r2SCAN predicts that a pair made of As replacing Si and Mg replacing Si in alpha-quartz SiO₂ (remark: As_Si–Mg_Si(-3) has rearranged away from the named sites; the host may rearrange around As_Si–Mg_Si(-3); As_Si–Mg_Si(-3) may not be converged) has a pair binding energy (isolated defects minus complex) for As_Si′ + Mg_Si′′ → (As_Si-Mg_Si)′′′ of -1.44 eV.
HSE06 predicts that a pair made of F replacing C and a C vacancy in 4H-SiC has a pair binding energy (isolated defects minus complex) for Fermi energy at the valence band edge of -1.81 eV, a pair binding energy (isolated defects minus complex) for Fermi energy at mid-gap of 1.35 eV, a pair binding energy (isolated defects minus complex) for Fermi energy at the conduction band edge of 2.34 eV and a pair binding energy (isolated defects minus complex) for neutral pair from neutral constituents of 2.34 eV.
HSE06 gives a pair made of Al replacing Hf and F replacing O in ordered Hf₀.₅Zr₀.₅O₂ (space group Pc, monoclinic) (an ordered alloy) a pair binding energy (isolated defects minus complex) for Fermi energy at mid-gap of 0.58 eV, a pair binding energy (isolated defects minus complex) for Fermi energy at the conduction band edge of 0.33 eV and a pair binding energy (isolated defects minus complex) for neutral pair from neutral constituents of 4.80 eV.
r2SCAN predicts that a pair made of Zr replacing Sc and a Sc vacancy in cubic Sc₂O₃ (remark: the host may rearrange around Zr_Sc–v_Sc(+1)) has a pair binding energy (isolated defects minus complex) for Zr_Sc• + V_Sc× → (Zr_Sc-V_Sc)• of 0.37 eV.
HSE06 gives a pair made of La replacing Hf and Zr replacing Hf in monoclinic HfO₂ (remark: the host may rearrange around La_Hf(+1)) a pair binding energy (isolated defects minus complex) for La_Hf• + Zr_Hf× → (La_Hf-Zr_Hf)• of -0.02 eV.
PBE0 gives a pair made of an interstitial H atom and an interstitial H atom in corundum (Al₂O₃) a pair binding energy (isolated defects minus complex) for Hᵢ• + Hᵢ• → (Hᵢ-Hᵢ)•• of 0.31 eV, a pair binding energy (isolated defects minus complex) for Hᵢ′ + Hᵢ• → (Hᵢ-Hᵢ)× of 3.05 eV and a pair binding energy (isolated defects minus complex) for Hᵢ′ + Hᵢ′ → (Hᵢ-Hᵢ)′′ of -0.25 eV.
PBE0 predicts that a pair made of Ge replacing Zr and an O vacancy in m-ZrO₂ has a pair binding energy (isolated defects minus complex) for Ge_Zr× + V_O•• → (Ge_Zr-V_O)•• of 0.82 eV, a pair binding energy (isolated defects minus complex) for Ge_Zr′′ + V_O•• → (Ge_Zr-V_O)× of 2.13 eV, a pair binding energy (isolated defects minus complex) for Ge_Zr′′ + V_O• → (Ge_Zr-V_O)′ of 1.61 eV and a pair binding energy (isolated defects minus complex) for Ge_Zr′′ + V_O× → (Ge_Zr-V_O)′′ of 1.05 eV.
HSE06 gives Mn on Ga's site next to interstitial Li in wurtzite GaN (space group P63mc) a pair binding energy (isolated defects minus complex) for Fermi energy at the valence band edge of -0.70 eV, a pair binding energy (isolated defects minus complex) for Fermi energy at mid-gap of 0.64 eV, a pair binding energy (isolated defects minus complex) for Fermi energy at the conduction band edge of 0.64 eV and a pair binding energy (isolated defects minus complex) for neutral pair from neutral constituents of 2.24 eV.
PBE0 gives a pair made of O replacing F and O replacing F in fluorite CaF₂ (remark: the host may rearrange around O_F(+1)) a pair binding energy (isolated defects minus complex) for O_F• + O_F• → (O_F-O_F)•• of 3.87 eV and a pair binding energy (isolated defects minus complex) for O_F× + O_F• → (O_F-O_F)• of 3.74 eV.
HSE06 predicts that a pair made of Sn replacing Ga and a Zn vacancy in InGaZnO₄ (indium gallium zinc oxide) (space group P2/m, monoclinic) (an ordered alloy) has a pair binding energy (isolated defects minus complex) for Sn_Ga• + V_Zn′′ → (Sn_Ga-V_Zn)′ of 0.98 eV.
HSE06 gives a pair made of Ga at a substitutional site and Ga at a substitutional site in Si-I a pair binding energy (isolated defects minus complex) for Fermi energy at the valence band edge of 0.84 eV, a pair binding energy (isolated defects minus complex) for Fermi energy at mid-gap of -0.28 eV, a pair binding energy (isolated defects minus complex) for Fermi energy at the conduction band edge of -0.60 eV and a pair binding energy (isolated defects minus complex) for neutral pair from neutral constituents of 0.84 eV.
HSE06 predicts that a pair made of F replacing O and a Ge vacancy in tetragonal GeO₂ (remark: the host may rearrange around F_O–v_Ge(0); F_O–v_Ge can rearrange into a lower defect; the host may rearrange around v_Ge(-1); v_Ge can rearrange into a lower defect) has a pair binding energy (isolated defects minus complex) for F_O• + V_Ge′ → (F_O-V_Ge)× of 1.83 eV.